First-principles data

1. TiPtNiZn (space group I-4m2), -2.25% uniaxial strain along [100], other dimensions held: SevenNet-0 (machine-learned potential) lowest optical phonon at the zone centre (negative if imaginary) 85.69 cm⁻¹
2. Y2CrN (yttrium chromium nitride) (space group R-3m, #166), +3% biaxial strain in the (0001) plane, other dimensions held: HSE12s net moment 0.83 μB per atom
3. ordered Mg0.2Cd0.2Zn0.6S (space group R3m, #160), +2% biaxial strain in the (0001) plane, other dimensions held: PBEsol static permittivity 9.3
4. CaPdP (space group P63/mmc): PBEsol lowest optical phonon at the zone centre (negative if imaginary) 73.91 cm⁻¹, resistivity from phonons at 300 K (in the basal plane) 21.60 μΩ cm, electron-phonon coupling constant λ 0.665, electrons' mean free path at 300 K 4.411 nm